Calculated properties

| compound | space group | system | functional | remark | result |
|---|---|---|---|---|---|
| methylated amorphous SiO2 (a model of SiOCH), with 2.8 Si-CH3 and 1.4 OH per nm² | - | dimethylbis(methylcyclopentadienyl)hafnium adsorbed, 1.45 nm² cell | transition-state theory on HSE06-D3(BJ)//r2SCAN+rVV10 | not checked against measurements; one patch of a glass that a learned potential made; the slab may have a lower form | Arrhenius activation energy of molecular desorption (250 °C) 0.83 eV; log10 of the rate constant of molecular desorption in s⁻¹ (150 °C) 7.8; log10 of the rate constant of molecular desorption in s⁻¹ (250 °C) 9.7; log10 of the rate constant of molecular desorption in s⁻¹ (350 °C) 11.0; log10 of the rate constant of molecular desorption in s⁻¹ (450 °C) 11.9 |
| β-Si3N4(0001) surface with 6.0 NH2 and 6.0 NH groups per nm² | - | N atom (in Cl3H2NTa; bonded to 2 H and Ta) of the adsorbed product of the step N-TaCl4* + NH3 → N-TaCl3(NH2)* + HCl (earlier: TaCl5 binds at N-H and loses Cl as HCl), adsorbed at an areal density of 0.67/nm² | r2SCAN ΔSCF on r2SCAN+rVV10 geometries | not checked against measurements; the product may have lower forms | core-level N 1s binding-energy shift (relative to N bonded to 3 H in gaseous NH3) -4.02 eV; initial-state part of the N 1s shift (relative to N bonded to 3 H in gaseous NH3) -1.25 eV; final-state (screening) part of the N 1s shift (relative to N bonded to 3 H in gaseous NH3) -2.77 eV |
| amorphous InGaZnO4 quenched at 270 K/ps | - | O atom (bonded to 2 Ga and 1 Zn; 2.70 Å from the defect) at an O vacancy holding one H (charge +1; as H on metal; the missing O was bonded to 2 In, 1 Ga and 1 Zn; nearest metals In at 2.0 Å, Zn at 2.2 Å, In at 2.8 Å, Ga at 3.3 Å and Ga at 3.5 Å) | r²SCAN | not checked against measurements; a learned potential made the glass; includes a lasting rearrangement of the glass; without the cell's charged background, about 0.2 eV higher per unit of positive charge; with the core hole its sign may differ | initial-state O 1s binding-energy shift (relative to its element's mean in the defect-free film) 0.10 eV; initial-state O 1s binding-energy shift (relative to the same atom without the defect) -0.16 eV |
| EtSH adsorbed on fluorinated monoclinic HfO2(-111), with 18.3 F per nm² | - | intact molecule, surface coverage 0.76 nm^-2 | RPA+rSE@PBEsol//r2SCAN+rVV10 | not checked against measurements; the surface is metastable, as it has a lower form; a bond of the surface opens | adsorption energy (negative if bound) -0.94 eV |
| gaseous RuEt | - | name: ethylruthenium | B2GP-PLYP-D3(BJ)//ωB97X-D3(BJ) | not checked against measurements | anion vertical detachment energy 0.55 eV |
| prereaction complex for gas-phase formation of Mo(SiH3)2Br4 from MoBr4 and Si2H6 by oxidative addition (OA) | - | triplet state | PBE0-D3(BJ)//ωB97X-D3(BJ) | not checked against measurements | enthalpy at 298 K relative to the separated reactants -15.4 kJ/mol |
| H-covered 4H-SiC(000-1) with bilayer steps, apart from the reacting sites | - | reaction F* + H* → HF(g) (recombinative desorption) at an atom of a step's edge and the lower terrace's nearest (Si-F and C-H), slab model with a 2.62 nm² lateral cell | transition-state theory on HSE06-D3(BJ)//r2SCAN+rVV10 with a ωB97M-V cluster correction | r2SCAN+rVV10 missed its lab check on barriers; a state with two lone dangling bonds may have a lower, spin-polarized form; the products lie above the transition state; the saddle may be that of another motion | log10 of the rate constant of crossing the barrier in s⁻¹ (1100 °C) -3.5; log10 of the rate constant of crossing the barrier in s⁻¹ (1350 °C) -0.8; log10 of the rate constant of crossing the barrier in s⁻¹ (1600 °C) 1.2 |
| non-polar orthorhombic (Pbcn) HfO2 with Si on 6.25% of the cation sites, with the dopants filling adjacent cation planes in turn, normal to the polar phase's b axis | - | stress-free, Hf30Si2O64 cell | GGA-PBEsol | not checked against measurements | theoretical band gap (counting any defect levels) 4.33 eV |
| cyclo[C(CHCH2)CCCHCH]* + * → cyclo[C(CHCH)CCCHCH]* + H* over Ru(10-15) | - | - | harmonic transition-state theory on optB88-vdW//rev-vdW-DF2 | the same calculation in rev-vdW-DF2 missed its lab check on barriers | log10 of the forward rate constant in s⁻¹ (200 °C) 6.8; log10 of the forward rate constant in s⁻¹ (300 °C) 7.8; log10 of the forward rate constant in s⁻¹ (400 °C) 8.5; log10 of the backward rate constant in s⁻¹ (300 °C, per site at unit coverages) 6.6 |
| amorphous indium gallium zinc oxide with an atomic ratio of In:Ga:Zn = 2:1:3 | - | Zn atom (bonded to 4 O at 1.97 to 2.05 Å), undefected host, quenched structure no. 2 | LAK on r2SCAN geometries | such values missed their lab check; a learned potential made the glass; the sign means little, as η is near 1 | quadrupole coupling C_Q of ⁶⁷Zn -11.4 MHz |
| gaseous Me2SO2 | - | name: dimethyl sulfone | ωB97M-V without VV10//ωB97X-D3(BJ) | - | dipole moment 4.59 D |
| In0.5Ga0.5P(001)-(2×2), H-covered | - | reaction GaCH3(g) + H* → GaH(CH3)* (insertion in a surface bond) at a surface P atom, a single H on every dimer, surface cell of 1.28 nm² | transition-state theory on HSE06-D3(BJ)//r2SCAN+rVV10 | not checked against measurements; one random arrangement of the alloy | log10 of the rate of crossing the barrier in s⁻¹ (from the gas at 1 Torr, per free site, 400 °C) 4.0; log10 of the rate of crossing the barrier in s⁻¹ (from the gas at 1 Torr, per free site, 550 °C) 3.7; log10 of the rate of crossing the barrier in s⁻¹ (from the gas at 1 Torr, per free site, 700 °C) 3.6; log10 of the rate constant of crossing the barrier in s⁻¹ (from the adsorbed state, 400 °C) 8.0; log10 of the rate constant of crossing the barrier in s⁻¹ (from the adsorbed state, 550 °C) 8.8; log10 of the rate constant of crossing the barrier in s⁻¹ (from the adsorbed state, 700 °C) 9.3 |
| a free-standing (001) film of 6 cation layers cut from β (C2/m) Ga2O3 | - | indexed on a 12.2 × 3.0 × 5.8 Å cell, 2×1 cell, with 1 × (3 O replaced by 2 N) on each face per 37 Å² cell | r2SCAN+rVV10 | not checked against measurements; the k-mesh can miss a band edge | electron affinity (from the bulk band edge, mean of both faces) 5.38 eV |
| bare Mo(110) | - | reaction MoOCl4 → MoOCl3* + Cl* at a full inhibitor layer of butylphosphonic acid (bound by BuPO3H2 → PC4H10O3* + ½ H2; 5.9 per nm²), 1.54 nm² cell | optB88-vdW//r2SCAN+rVV10 | not checked against measurements; from a constrained structure, not a true saddle; the adsorbed precursor is ionized, so this holds only at about one per cell | activation barrier (from the adsorbed state) 7.30 eV |
| free-standing α-Al2O3(11-20) slab (corundum, R-3c) with 6 cation layers | - | planes indexed using lattice constants 4.8, 4.8, 13.0 Å, after adsorption of 4 H2O on each face of the 36 Å² cell | r2SCAN on r2SCAN+rVV10 geometries | the same calculation in r2SCAN+rVV10 missed its lab check | surface energy (mean of both faces, relative to the crystal and free H2O at 0 K) -0.46 J/m2; energy change from the bare film (per H2O taken up, negative if favorable) -1.526 eV |
| F-for-O substitution in amorphous In-Zn oxide with 1 In to every 5 Zn | - | former O site (originally 3 × Zn at 2.02/2.04/2.05 Å, 1 × In at 2.30 Å), E_F at CB edge, vs. 1/2 F2 and 1/2 O2 | HSE06 | a learned potential made the glass; not checked against measurements; one site in one model | formation energy (charge +1) -1.03 eV |
| clean Al(111) | - | P atom (bonded to 3 H, and to Al of the surface) of intact adsorbed PH3, adsorbed at an areal density of 0.91/nm² | RPBE ΔSCF on r2SCAN+rVV10 geometries | its lab check passed, but had no case like this | core-level P 2p3/2 binding energy (from the Fermi level, calibrated to one measured line) 131.29 eV |
| wurtzite AlN | P63mc | B on Al's site next to a vacancy of Al, charge 0, spin 3/2, about C1 symmetry, nucleus: B with 4 N at 1.59 to 1.67 Å, part of the defect, 1.59 Å from the atom with the most spin | r2SCAN on HSE06 geometries | in a test radical the isotropic part was over 25% off the all-electron value | isotropic ¹¹B hyperfine coupling a -8.75 MHz; axial ¹¹B hyperfine coupling b (A∥ = a + 2b) 0.83 MHz |
| a free-standing (100) film of 6 cation layers cut from rutile (P42/mnm) TiO2 | - | 2×2 cell, with 3 H2O taken up on each face per 54 Å² cell | r2SCAN+rVV10 | not checked against measurements | change from the bulk in the spacing between cation layers 1 and 2 (counted from the surface, mean of both faces) -1.4 %; change from the bulk in the spacing between cation layers 2 and 3 (counted from the surface, mean of both faces) 1.7 %; change from the bulk in the spacing between cation layers 3 and 4 (counted from the surface, mean of both faces) -0.8 % |
| gas-phase reaction Al(CH3CH(CH3)O)(CH3)2 + SiH(NH2)3 → AlH(CH3)2 + Si(NH2)3(OCH(CH3)2) | - | second reactant: a molecular model of a hydride on nitride; surface modeled: silicon nitride | PW6B95-D3(BJ)//ωB97X-D3(BJ) | not checked against measurements; the saddle lies below the separated products | activation enthalpy at 298 K (from separated reactants, singlet path) -17.6 kJ/mol |
| (2×1)-reconstructed Si(100) with one H on every dimer atom after H→F exchange of 3.4 per nm² | - | periodic surface cell, 1.18 nm² in area | rev-vdW-DF2//r2SCAN+rVV10 | r2SCAN+rVV10 missed its lab check on level shifts | shift of the vacuum level from the unmodified surface (against the potential deep in the slab) 0.75 eV |
| the gas-phase reaction BiHCl2 → BiCl2 + H | - | - | ωB97M(2)//PBE0-D3(BJ) | not checked against measurements | bond dissociation enthalpy at 298 K 222.1 kJ/mol |
| cation-codoped polar orthorhombic ZrO2 containing Sc (3.12% of cation sites) and Ta (3.12% of cation sites) | - | zero stress, single Zr30ScTaO64 SQS, single domain, axis 1 ∥ long axis, axis 3 ∥ P (fluorite reference) | LDA | not checked against measurements | elastic constant C44 87 GPa; elastic constant C55 93 GPa; elastic constant C66 131 GPa |
| unsupported 5-cation-layer ZrO2 (011) slab cleaved from the monoclinic P21/c phase | - | pristine surface | r2SCAN+rVV10 | the same calculation in HSE06 missed its lab check; the k-mesh can miss a band edge | ionisation energy (from the bulk band edge, face with the higher vacuum level) 6.72 eV; ionisation energy (from the bulk band edge, face with the lower vacuum level) 6.34 eV |